First-principles data

monoclinic ZrO2 in P21/c, Mg on Zr's site next to interstitial H, charge 0, spin 1/2, about C1 symmetry, nucleus: Zr with 7 O at 2.05 to 2.31 Å, 2.12 Å from the atom with the most spin by r2SCAN on HSE06 geometries (remark: this charge is never the stable one) => ⁹¹Zr quadrupole coupling constant CQ -21.7 MHz, integrated spin magnetization in the atom's Voronoi volume -0.010 electrons